Computed values

Within r²SCAN+U, BiMnO6Os [P312] is found to have a density of 8.20 g/cm³. Pb(AsF6)F [P-1] was studied in r²SCAN+rVV10, where its density equals 6.04 g/cm³, its energy above competing phases equals -109 meV/atom and its cohesive energy equals 3.86 eV/atom. AlC2LiO6 [P-31c] was studied in r2SCAN, where its density equals 2.88 g/cm³ and its cohesive energy equals 5.83 eV/atom. Within r²SCAN+U, CrGdO6Te [P-31c] is found to have a density of 6.35 g/cm³ and an energy above competing phases of -26 meV/atom. As2MnPdSr [P4/mmm] was studied in r2SCAN, where its density equals 6.22 g/cm³, its energy above competing phases equals 39 meV/atom, its cohesive energy equals 3.82 eV/atom and its states at Fermi level equals 0.25 per eV per atom. KO4V2 [Pnma] was studied in r²SCAN+U, where its density equals 4.44 g/cm³, its energy above competing phases equals 103 meV/atom and its states at Fermi level equals 0.21 per eV per atom. Within PBE, KNa2VO4 [Pmn21] is found to have a density of 2.50 g/cm³, an energy above competing phases of -10 meV/atom and a cohesive energy of 4.80 eV/atom. Within r2SCAN, MgMn2N2 [C2/m] is found to have a density of 5.14 g/cm³, an energy above competing phases of -6 meV/atom, a cohesive energy of 4.25 eV/atom and a states at Fermi level of 0.23 per eV per atom. FeAlAs2O8 [Pmmm] was studied in r²SCAN+U, where its density equals 5.30 g/cm³ and its energy above competing phases equals 42 meV/atom. RbLiH2 [P4/nmm] was studied in PBE, where its density equals 2.34 g/cm³, its energy above competing phases equals 33 meV/atom and its cohesive energy equals 1.98 eV/atom. PtRh2O4 [P21/c] was studied in r2SCAN, where its density equals 9.95 g/cm³, its energy above competing phases equals 119 meV/atom and its cohesive energy equals 4.69 eV/atom. Within r2SCAN, Fe9Ge4Ti3 [Pm-3m] is found to have a density of 7.87 g/cm³, an energy above competing phases of 118 meV/atom, a cohesive energy of 4.66 eV/atom and a states at Fermi level of 0.46 per eV per atom.